amorphous InZnO_x (In/Zn = 1/5), O atom (bonded to 1 In and 3 Zn; 2.56 Å from the defect) at interstitial H (charge -1; as H on metal; nearest metals Zn at 1.7 Å, Zn at 1.7 Å, Zn at 2.6 Å, In at 2.6 Å and In at 3.3 Å)
functional: HSE06 on r2SCAN geometries
remark: such values missed their lab check; a learned potential made the glass; usually not the lowest form at this charge; the sign means little, as η is near 1
¹⁷O NMR quadrupolar coupling parameter C_Q: -4.05 MHz

WC in No. 187, free-standing 0.71 nm thick (0001) film, 5 atomic layers, W-terminated on both sides, ordered F adlayer of 6.8 atoms/nm² on the top surface
functional: RPBE on rescaled r2SCAN geometries
remark: not checked against measurements
adsorption energy per F atom relative to ½ F2 (negative = bound, no ZPE): -3.37 eV